First-principles data

compound; system; method; remark; ¹⁷O quadrupolar coupling constant C_Q [MHz]; quadrupole asymmetry parameter η
amorphous InGaZnO4; "O atom (bonded to 1 Ga and 2 Zn; 2.11 Å from the defect) at interstitial H (charge +1; as a hydroxyl; nearest metals Zn at 2.5 Å, Zn at 2.5 Å, In at 2.6 Å, Zn at 2.7 Å and Ga at 3.1 Å)"; r²SCAN; "such values missed their lab check; a learned potential made the glass; includes a lasting rearrangement of the glass; the sign means little, as η is near 1"; -3.47; 0.91